At the r²SCAN level, Li_Ag (next to 8 Ag, 2 In and 2 Sb) in InAg6Sb [P4/mmm, No. 123] (1 in 24) shows a lattice constant a of 4.175 Å, a lattice constant c of 8.623 Å, an average distance from the dopant site to its 12 nearest neighbors of 2.968 Å and a ΔV/V (per-atom volumes) of -0.411 %.
At the AM05 level, neutral Al_In (site 2 of 4) in ordered In0.875Al0.125Sb [Amm2, No. 38] (32-atom cell, from the pure elements) (remark: doubtful: it includes the strain energy of another functional's geometry) shows a formation enthalpy of 0.0 eV.